α-quartz SiO₂(0001) with a geminal silanol density of 9.7 nm⁻², band of the Si-O stretch of OH bonded to Si (3 modes per cell) at the reacting site before the step O-H* + SiMe3(NMe2) → O-SiMe3* + HNMe2, computational cell 1.4 nm² in area | r2SCAN+rVV10 (remark: such values missed their lab check in r2SCAN+rVV10; less sure, as it couples to atoms that were held) | harmonic freq. (intensity-weighted avg.) 925 cm^-1 | harmonic frequency with H replaced by D 924 cm^-1
amorphous InGaZnO4 with 6.9 OH per nm², band of the skeletal bend at Al bonded to four O (the lower in wavenumber of 2 such; 4 modes per cell) at the reacting site after the step O-AlMe(OiPr)* + H2O → O-Al(OH)(OiPr)* + CH4 (earlier: AlMe2(OiPr) monomer binds at O-H and loses Me as CH4), 1.2 nm² cell | PBEsol (remark: such values missed their lab check in r2SCAN+rVV10; one small patch, and a learned potential made the glass; the product may have lower forms) | harmonic freq. (intensity-weighted avg.) 430 cm^-1
hexagonal lanthana (space group P3̄m1), Zr_La–Hᵢ center, charge +2, C1 symmetry, local vibrational mode: the 3rd highest of 3 found about its light atoms, a bend or wag of H across its bond to O | RPBE at r2SCAN's lattice (remark: the structure may be metastable in r2SCAN; further local modes may be missing) | harmonic frequency 893 cm^-1
hydroxylated α-Al₂O₃(0001) surface with 15.3 bridging OH groups per nm², band of the symmetric Si-O stretch of O bonded to C and Si (the lower in wavenumber of 2 such; one mode per cell) at the reacting site after the step O-H* + SiPh(OMe)3 → O-SiPh(OMe)2* + MeOH, computational cell 1.4 nm² in area | r2SCAN+rVV10 (remark: such values missed their lab check in r2SCAN+rVV10; the product may have lower forms) | harmonic vibrational frequency 680 cm^-1
GaAs(110) with all Ga on-top sites singly occupied by OH and all As on-top sites by H, band of the antisymmetric Si-C stretch of CH3 bonded to Si (mixed with the rock of CH3 bonded to Si; 2 modes per cell) at the reacting site after the step O-H* + SiMe3(NMe2) → O-SiMe3* + HNMe2, computational cell 1.4 nm² in area | rev-vdW-DF2 (remark: the product may have lower forms) | harmonic freq. (intensity-weighted avg.) 663 cm^-1
AlN(10-10), with one NH2 on each top Al and one H on each top N, band of the symmetric N-H stretch of NH2 bonded to Hf (2 modes per cell) at the reacting site after the step N-H* + N-Hf(NH2)3* → (N)2Hf(NH2)2* + NH3 (earlier: HfCl4 binds at N-H and loses Cl as HCl, then NH3 replaces the grafted group's Cl with NH2, releasing HCl (three times)), 0.9 nm² cell | r2SCAN+rVV10 (remark: the product may have lower forms) | harmonic freq. (intensity-weighted avg.) 3469 cm^-1 | ν_anh (Morse estimate) 3309 cm^-1 | harmonic frequency with H replaced by D 2508 cm^-1
β-Si₃N₄(101̄0) with 4.5 NH₂/nm² and 4.5 NH/nm², band of the rock of NH2 bonded to Si (the lower in wavenumber of 2 such; 2 modes per cell) at the reacting site after the step N-H* + HfCl4 → N-HfCl3* + HCl, computational cell 1.3 nm² in area | r2SCAN+rVV10 (remark: such values missed their lab check in r2SCAN+rVV10; the product may have lower forms; less sure, as it couples to atoms that were held) | harmonic freq. (intensity-weighted avg.) 872 cm^-1
bare Ru(0001), band of the in-plane vibration of H bonded to three Ru (the 3rd highest in wavenumber of 3 such; 2 modes per cell) at the reacting site after the step SiH2Cl* → SiH2* + Cl* (earlier: SiH2Cl2 dissociates at its bond to Cl), 1.0 nm² cell | PBEsol (remark: such values missed their lab check in r2SCAN+rVV10; two H had left the Si atom beforehand, which the equation doesn't show; the product may have lower forms) | harmonic freq. (intensity-weighted avg.) 786 cm^-1
zinc-blende InP (space group F-43m), P on In's site, charge +1, Td symmetry, local vibrational mode: the 4th highest of 4, 3-fold degenerate, in a phonon gap | r2SCAN (remark: its lab check passed, but had no case like this; the structure changed as it relaxed; the cell may be too small) | harmonic frequency 228 cm^-1
wurtzite GaN (space group P63mc), Na on Ga's site, charge 0, Cs but nearly C3v symmetry, local vibrational mode: the 3rd highest of 4, in a phonon gap | PBEsol at r2SCAN's lattice (remark: its lab check passed, but had no case like this) | harmonic frequency 469 cm^-1
pristine W(110) slab, band of the symmetric W-O stretch of O bonded to Mo and three W (one mode per cell) at the reacting site after the step MoO2Cl* → MoO2* + Cl* (earlier: MoO2Cl2 dissociates at its bond to Cl), computational cell 1.1 nm² in area | r2SCAN+rVV10 (remark: such values missed their lab check in r2SCAN+rVV10; other bonds also changed, which the equation doesn't show; the product may have lower forms) | harmonic vibrational frequency 476 cm^-1
otherwise hydrogen-terminated Si(110) surface, band of the bend of SiH bonded to three Si (2 modes per cell) beside the reacting site before the step H2O(g) → OH* + H* (at two bonded surface atoms (bare Si and bare Si)), computational cell 1.3 nm² in area | rev-vdW-DF2 | harmonic freq. (intensity-weighted avg.) 603 cm^-1